ZrNbAl₆ (Cmmm) | DFT (r2SCAN) | energy liberated by reaction with solid Al 0.00 eV per Al atom | first-step mass gain due to Al uptake 0.0 %
Pn-3m Cu2O(111) on P63/m Ba4Ta2O9(0001) | r²SCAN+rVV10 with HSE06 band edges | valence band offset (Cu₂O relative to Ba₄Ta₂O₉) 1.83 eV | conduction band offset (Cu₂O relative to Ba₄Ta₂O₉) -1.82 eV
Ge0.90625Sn0.09375/Ge0.875Sn0.125 on Ge(110) | HSE06 + SOC | conduction band offset (Ge₀.₈₇₅Sn₀.₁₂₅ relative to Ge₀.₉₀₆₂₅Sn₀.₀₉₃₇₅) -0.0405 eV | valence band offset (Ge₀.₉₀₆₂₅Sn₀.₀₉₃₇₅ relative to Ge₀.₈₇₅Sn₀.₁₂₅) -0.0582 eV | calculated band gap Eg of Ge₀.₉₀₆₂₅Sn₀.₀₉₃₇₅ 0.364 eV | calculated band gap Eg of Ge₀.₈₇₅Sn₀.₁₂₅ 0.266 eV
film of titanium aluminum carbide 312 (0001) on strontium sulfide (100) | r²SCAN+rVV10 with HSE06 band edges (remark: this method failed a lab check: a barrier's change between two metals on one substrate) | electron injection barrier 0.0456 eV | hole injection barrier 3.37 eV
magnesium fluoride (101)/KAgO(110) interface | r²SCAN+rVV10 with HSE06 band edges | valence band offset (MgF₂ relative to KAgO) -3.83 eV | conduction band offset (MgF₂ relative to KAgO) 2.84 eV
actinium(111) deposited on boron suboxide (0001) | r²SCAN+rVV10 | minimum distance across the interface d_min 2.69 Å | dipole potential step across the interface -1.82 eV
Na₃Zn₂Al₃S₈ (P4̄) | DFT (r2SCAN) | electronic part of the relative permittivity at the r²SCAN level 4.16
P63/mmc MoTe2(0001) on Fm-3m ZrO2(111), fit 2 | r²SCAN+rVV10 | interface separation energy 0.337 J/m² | minimum distance across the interface d_min 3.22 Å | dipole potential step across the interface 0.0210 eV
Ruddlesden-Popper Ba₂SnO₄, partner: Au(111), face: (1 0 0) | DFT (r2SCAN) | work of adhesion Wad on Au(111) (r2SCAN) 0.49 J/m² | wetting ratio Wad/2γ with Au(111) (r²SCAN) 0.28 | r2SCAN interface energy with Au(111) 1.38 J/m²
InₓGa₁₋ₓAs (x = 0.375)/Al₀.₁₈₇₅Ga₀.₈₁₂₅As₀.₆₂₅P₀.₃₇₅ heterojunction on a (001) In₀.₁₂₅Ga₀.₈₇₅As substrate | HSE06 + SOC | conduction band offset (Al₀.₁₈₇₅Ga₀.₈₁₂₅As₀.₆₂₅P₀.₃₇₅ relative to In₀.₃₇₅Ga₀.₆₂₅As) 0.614 eV | valence band offset (In₀.₃₇₅Ga₀.₆₂₅As relative to Al₀.₁₈₇₅Ga₀.₈₁₂₅As₀.₆₂₅P₀.₃₇₅) 0.268 eV | calculated band gap Eg of In₀.₃₇₅Ga₀.₆₂₅As 0.792 eV | calculated band gap Eg of Al₀.₁₈₇₅Ga₀.₈₁₂₅As₀.₆₂₅P₀.₃₇₅ 1.67 eV
Cd(0001) on TiAl-ended Ti3AlC(001) (antiperovskite structure) | r²SCAN+rVV10 | work of interfacial separation per unit area 1.70 J/m² | adhesion work (no more than twice the surface energy of the metal) 0.919 J/m² | contact angle (CA) 0 deg | equilibrium interfacial distance d0 2.36 Å
rubidium oxide (111)/trigonal silica(101̄0) interface | r²SCAN+rVV10 with HSE06 band edges | valence band offset (Rb₂O relative to SiO₂) 4.47 eV | conduction band offset (Rb₂O relative to SiO₂) -0.652 eV
TbMg(100) deposited on potassium zinc fluoride (100) | r²SCAN+rVV10 | minimum distance across the interface d_min 2.17 Å | dipole potential step across the interface -0.271 eV
cubic tantalum nitride (100) deposited on erbium oxyselenide (011̄1) | r²SCAN+rVV10 (remark: this method failed a lab check: work of separation) | interface separation energy 1.30 J/m²
Cmcm TiSi2(010) on P42/nmc HfO2(001) | r²SCAN+rVV10 with HSE06 band edges (remark: this method failed a lab check: a barrier's change between two metals on one substrate) | electron injection barrier 1.10 eV | hole injection barrier 5.20 eV
cobalt disilicide (110) deposited on cubic zinc sulfide (110) | r²SCAN+rVV10 (remark: this method failed a lab check: work of separation) | interface separation energy 1.53 J/m²